DFT results

Al₆AgPtRu₂ in Amm2, No. 38; PBEsol; formation enthalpy: -0.59 eV atom⁻¹
PdPtZr₂ in P2₁/m, No. 11; MACE-MPA-0 (machine-learned potential); formation enthalpy: -0.87 eV atom⁻¹
Ni₂IrCo₃ in P2/m, No. 10; LDA (remark: doubtful: it includes the strain energy of another functional's geometry); formation enthalpy: 0.07 eV atom⁻¹
Zn₂MgSe₂Te in P3m1, No. 156; SevenNet-l3i5 (machine-learned potential); formation enthalpy: -0.77 eV atom⁻¹
IrRu₄V₅ in P4/mmm, No. 123; LAK (remark: doubtful: it includes the strain energy of another functional's geometry); formation enthalpy: -0.33 eV atom⁻¹
PdPtSi₂ in R3m, No. 160; TM; formation enthalpy: -0.39 eV atom⁻¹
Ta2Mn4FeIr in Pm; N12 (remark: not the ground state; doubtful: it includes the strain energy of another functional's geometry); formation enthalpy: -0.13 eV atom⁻¹
Sn₂Cr in Fddd, No. 70; r2SCAN+rVV10; formation enthalpy: 0.25 eV atom⁻¹
Cu₃V in Pmmn, No. 59; PET-OMat-S (machine-learned potential); formation enthalpy: 0.15 eV atom⁻¹
InSbSe3 in Cmc21; SevenNet-l3i5+D3(BJ) (machine-learned potential); formation enthalpy: -0.37 eV atom⁻¹
In₆Pd₂Ni₂Ca in Amm2, No. 38; PET-OMat-S (machine-learned potential); formation enthalpy: -0.34 eV atom⁻¹
AlNi₄Ca₄ in C2/m, No. 12; HSE06; formation enthalpy: -0.20 eV atom⁻¹
C₈H₆I₂N₂ in Pca2₁, No. 29; r2SCAN+D3(BJ); formation enthalpy: -0.04 eV atom⁻¹
CdCu₂GeS₂Te₂ in Fmm2, No. 42; SOGGA; formation enthalpy: -0.21 eV atom⁻¹
Ru2CuNiAl4 in P4mm; r2SCAN; formation enthalpy: -0.62 eV atom⁻¹
silver antimony diselenide in R3̄m, No. 166; PBEsol; formation enthalpy: -0.19 eV atom⁻¹ [observed: AgSbSe2 (Fm-3m): formation enthalpy = -91 kJ/mol (298 K, EMF)]
RhAgPtAl5 in P3m1; PBEsol; formation enthalpy: -0.53 eV atom⁻¹
Zn₂HgCd₂Te₅ in I4̄m2, No. 119; PBEsol; formation enthalpy: -0.33 eV atom⁻¹
VRb₃CO₈ in Cm, No. 8; PBEsol; formation enthalpy: -1.74 eV atom⁻¹
C₁₃H₁₀N₄Te₅ in C2, No. 5; r2SCAN+D3(BJ); formation enthalpy: 0.14 eV atom⁻¹
Cu₂Ge in Fm3̄m, No. 225; TM (remark: doubtful: it includes the strain energy of another functional's geometry); formation enthalpy: 0.16 eV atom⁻¹
GaTi₃C₂ MAX phase; PBEsol; formation enthalpy: -0.89 eV atom⁻¹
TlIF6 in R-3m; WC; formation enthalpy: -1.63 eV atom⁻¹
GaCo₃Ti₂ in R3̄m, No. 166; r2SCAN; formation enthalpy: -0.28 eV atom⁻¹